Q: What does one-shot HSE06 on r²SCAN+rVV10 orbitals and geometries give for a free-standing (100) film of 6 cation layers cut from polar orthorhombic (Pca21) ZrO2 (polar axis c, at -3% biaxial strain, bare) (remark: this method missed its lab check; the k-mesh can miss a band edge)?
A: The ionisation energy (from the bulk band edge, mean of both faces) is 8.69 eV.

Q: What does r²SCAN-D4//PBE0-D3(BJ) give for the gas-phase reaction GeH3(OiPr) → GeH4 + Me2CO (remark: not checked against measurements)?
A: The activation enthalpy at 298 K (one step) is 240.1 kJ/mol.

Q: What does PBEsol (partly with r²SCAN force constants) + T-matrix and Boltzmann transport give for Sb replacing As (Sb$_{As}$) in cubic GaAs (neutral, 1e20 defects/cm³) (remark: the same calculation in r2SCAN missed its lab check)?
A: The mean phonon-defect scattering rate (0.5 THz) is 0.0085 ns⁻¹, the mean phonon-defect scattering rate (1 THz) is 0.22 ns⁻¹, the mean phonon-defect scattering rate (1.5 THz) is 4.6 ns⁻¹, the mean phonon-defect scattering rate (2 THz) is 33 ns⁻¹, the mean phonon-defect scattering rate (3 THz) is 18 ns⁻¹ and the mean phonon-defect scattering rate (4 THz) is 3.0 ns⁻¹.

Task: estimate the r²SCAN+rVV10 result for an inhibitor layer of butanethiol (bound by BuSH + Cl* → C4H9S* + HCl) on 2×1-reconstructed Si(100) with both atoms of each dimer terminated by one Cl apiece (1.18 nm² cell, 0.8 molecules per nm²) (remark: this layer may not form).
Answer: fraction of the surface covered by the molecules' van der Waals spheres 0.25, diameter of the widest opening 8.2 Å and mean height of the molecules' top atoms above the surface 4.6 Å

Task: estimate the rev-vdW-DF2 result for PH$_{3}$ adsorbed on Ir(111)-(2×2)-O with 0.25 ML O in fcc hollows (coverage 0.98 per nm², reacted: split into PH (on Ir and O), OH (with O from the surface, unbound) and H (on Ir), 2 P-H bonds opened) (remark: not checked against measurements; other products may be lower).
Answer: reactive adsorption energy from the gas (negative if exothermic) -3.23 eV

Q: What does optB88-vdW//rev-vdW-DF2 give for NbHCp2 adsorbed on Si-terminated NbSi2(10-12) (remark: the same calculation in rev-vdW-DF2 missed its lab check)?
A: The formation energy (against Nb(s), CH4(g) and H2(g)) is 8.98 eV.

Task: estimate the a collision-limit estimate on CCSD(T)//PBE0-D3(BJ) result for the gas-phase reaction Ta(vinyl)F4 → TaF4 + vinyl (remark: not checked against measurements).
Answer: log10 of an upper bound on the high-pressure rate constant in s⁻¹ (200 °C) -17.0, log10 of an upper bound on the high-pressure rate constant in s⁻¹ (300 °C) -10.7 and log10 of an upper bound on the high-pressure rate constant in s⁻¹ (400 °C) -6.3

Task: estimate the HISS result for interstitial H atom in the vicinity of the a-HfO$_{2}$/a-Al$_{2}$O$_{3}$ interface (4.5 Å into the amorphous HfO2 from interface 2, bonded to 1 O at charge +1, bonded to 2 Hf at charge -1, Fermi level at the VBM of amorphous HfO2, against H2 molecules) (remark: one site in one model; the H stays a proton, with its electrons on the stack's own atoms; not checked against measurements).
Answer: formation energy (charge 0) 1.84 eV

Task: estimate the r²SCAN+rVV10 result for an F atom (bonded to Al of the surface; 2.2 Å above the adsorbate-free surface's top heavy atom) of reacted WF6 (split into F4W (on Al and O) and 2 × F (on Al)) on bare alpha-Al$_{2}$O$_{3}$ (0001) (coverage 0.73 per nm²) (remark: other products may be lower).
Answer: bond length F-Al (to the surface) 1.65 Å

Task: estimate the r²SCAN + harmonic transition-state theory result for O vacancy in the vicinity of the a-In$_{3}$GaZn$_{2}$O$_{8}$/a-HfO$_{2}$ interface (1.4 Å into the amorphous HfO2 from interface 2, total charge +2, reaction: H in the O vacancy + H on a nearby anion → the vacancy + H2) (remark: one path at one site in one model; the H2 is bound to the site; an end point may not be fully relaxed; may include a change elsewhere in the stack; the path dips below its start; only H's modes are counted; no tunnelling; not checked against measurements).
Answer: kinetic isotope effect on the forward rate, hydrogen over deuterium (at 125 °C) 2.7 and kinetic isotope effect on the forward rate, hydrogen over deuterium (at 400 °C) 2.0

Task: estimate the scalar-relativistic r²SCAN result for an isolated pair of neutral Li and Pd atoms (lowest electronic state found, head-on collision, by centre-of-mass energy) (remark: not checked against measurements).
Answer: distance of closest approach (at 1000 eV) 0.3231 Å and distance of closest approach (at 3000 eV) 0.1904 Å

Q: What does PBEsol give for Cu diffusion along the (21-31) twin boundary in hcp Ru (remark: the same calculation in r2SCAN missed its lab check)?
A: The activation energy including any defect formation (along [-12-1-3]) is 2.59 eV, the activation energy including any defect formation (in the plane, perpendicular to [-12-1-3]) is 3.14 eV, the activation energy in the easiest direction minus the bulk's is -2.43 eV and the activation energy in the easiest direction minus the bulk's, plus the segregation energy is -3.17 eV.